formula  case  method  remark  ¹⁷O quadrupolar coupling constant C_Q [MHz]  asymmetry parameter of the nuclear quadrupole interaction
underdense amorphous InGaZnO4 of density 5.53 g/cm³  O atom (bonded to 1 In and 2 Zn; 3.52 Å from the defect) at interstitial H (charge -1; as a hydroxyl; nearest metals Zn at 2.4 Å, Zn at 2.5 Å, Zn at 2.7 Å, In at 3.2 Å and Ga at 3.3 Å)  r²SCAN  such values missed their lab check; a learned potential made the glass; it may ionize in a larger cell; metals trap two of the electrons, and in HSE06 such forms are almost never as stable as charge +1; includes a lasting rearrangement of the glass  5.60  0.65